DFT results

Compound	Case	Method	Remark	⁷¹Ga quadrupole coupling constant (C_Q) [MHz]
amorphous InGaZnO4	Ga atom (bonded to 5 O; to 4 O without the defect; 3.93 Å from the defect) at interstitial H (charge -1; as a hydroxyl; nearest metals Zn at 2.4 Å, In at 2.6 Å, In at 2.6 Å, Zn at 2.8 Å and In at 3.2 Å)	LAK on r2SCAN geometries	such values missed their lab check; a learned potential made the glass; it may ionize in a larger cell; metals trap two of the electrons, and in HSE06 such forms are almost never as stable as charge +1; includes a lasting rearrangement of the glass; the sign means little, as η is near 1	-17.4